Crystal, Symmetry, System, Method, Remark, Result
WMo2VTe8, P1, "neutral Te-on-Mo antisite (site 1 of 2), 24-atom cell, from the pure elements", rVV10, doubtful: it relaxed to a cell whose proportions differ from the given one's by over 8%, formation enthalpy 2.9 eV
Hf2Ta2Te3SSe4, Cm, -, HSE06+D3(BJ), doubtful: it includes the strain energy of another functional's geometry, formation energy referenced to the P2/m phases of HfTaS2Se2 and HfTaTe2Se2 6.324 meV per atom
Ta2Mo13, P-1, "neutral Mo vacancy (site 4 of 7), 30-atom cell", GAM, -, electronic density of states near the Fermi level (within about 0.4 eV) 0.616 states/eV per atom
MgHg2S3, #36, "S-site P (P_{S}) (next to 3 Hg and 1 Mg), substituted fraction x = 1/18", r2SCAN, -, a-axis lattice constant 12.33 Å; unit-cell parameter b 7.124 Å; unit-cell edge length c 6.788 Å; average nearest-neighbor distance at the 4-coordinate dopant site 2.464 Å; change in average atomic volume 0.052 %
Zr6FeCo5, #65, "(0 1 0) face, 20.0 Å thick", r2SCAN, -, WF 4.0 eV
Sr2As, #139, "(1 0 0) face, 7.1 Å thick", optB88-vdW, doubtful: it includes the strain energy of another functional's geometry, γ_surf 0.6 J m-2
Zn4Hg4TeSSe6, #6, -, Stillinger-Weber (force field), -, shear modulus (VRH average) 23.99 GPa; E_VRH 63.79 GPa; highest phonon frequency at q = 0 for the cell used in the calculation 396.6 cm^-1; formation energy referenced to the R3m phases of Zn2Hg2SSe3 and Zn2Hg2TeSe3 2.164 meV per atom; Hill-averaged Poisson ratio 0.329; longitudinal wave velocity of the polycrystalline aggregate 3.699 km s⁻¹
SrCu2O3, Cmmm, "Lu substituting for Sr, 1 in 6", r2SCAN, -, a-axis lattice constant 3.943 Å; unit-cell parameter b 11.41 Å; unit-cell edge length c 3.430 Å; average nearest-neighbor distance at the 8-coordinate dopant site 2.402 Å; change in average atomic volume -2.499 %
Pt3Al, #140, "Al-site Ti (Ti_{Al}), substituted fraction x = 1/8", r2SCAN+D3(BJ)-ATM, -, electronic density of states near the Fermi level (within about 0.4 eV) 0.499 states/eV per atom
MgZnS2, #115, "S-site Sb (Sb_{S}), substituted fraction x = 1/16", r2SCAN, -, cell spin magnetic moment 1 Bohr magnetons; highest spin moment of any atom 0.304 Bohr magnetons
NiGaSn, #216, "neutral native Sn interstitial (Sn_{i}), 24-atom supercell, elemental reference states", r2SCAN, -, formation enthalpy 3.2 eV
TaV2Ga, P4/mmm, "Pb substituting for Ga, 1 in 8", optPBE-vdW, -, electronic density of states near the Fermi level (within about 0.4 eV) 0.902 states/eV per atom
Ba2LaTaO6, #12, -, PBEsol, -, theoretical band gap 3.6 eV
CaPdAlSi2, #119, -, MACE-MPA-0 (machine-learned potential), -, incompressibility 97 GPa
TaNb, Fd-3m, "Ti substituting for Nb, 1 in 16", SevenNet-0 (machine-learned potential), -, ΔE_sub 0.1 eV
A15 Mo3Ge, -, "Ge-site Sb (Sb_{Ge}), substituted fraction x = 1/8", r2SCAN, -, ΔE_sub 1.1 eV